DFT (PBE) gives a sheet of MnPS3 (+0.75% biaxial strain in its plane) a largest local spin magnetic moment μ_spin of 4.221 Bohr magnetons, an E(ε) − E(0) of 0.632 meV/atom and a mean in-plane 2D stress (positive = tensile) of 0.601 N/m. DFT (r2SCAN) gives Rb4MgNi3F12 in Cmmm a largest local spin magnetic moment μ_spin of 1.780 Bohr magnetons.